formula, symmetry, functional, result
Ba3Al, Cmcm, DFT-r2SCAN, plasma energy ħω_p 1.15 eV; Fermi velocity vF (rms) 1.92 ×10⁵ m/s; ρ·λ 76.2 ×10⁻¹⁶ Ω m²; smallest intraband plasma frequency 0.89 eV; maximum plasma frequency 1.45 eV; product of resistivity and electron mean free path along the most favourable axis 53.2 ×10⁻¹⁶ Ω m²
monoclinic EuMoO4F, "P2_1/c, #14", DFT-r2SCAN, elastic constant C11 128 GPa; elastic constant C12 58.8 GPa; elastic constant C13 55.9 GPa; elastic constant C22 126 GPa; elastic constant C23 48.4 GPa; elastic constant C33 138 GPa
orthorhombic Ti6C4Sb, "Cmcm, #63", DFT-r2SCAN, "unscreened plasma energy of the conduction electrons 2.63 eV; minimum principal-axis bare plasma energy ħω_p,min 2.01 eV; position of the lowest plasmon resonance 20.54 eV; solar absorptivity of the opaque material 49 %; T_vis of a 10 nm film 26 %; hyperbolic bandwidth 0.00 eV"
monoclinic CaHf(PO4)2, "C2/m, #12", DFT-r2SCAN, elastic constant C46 15.7 GPa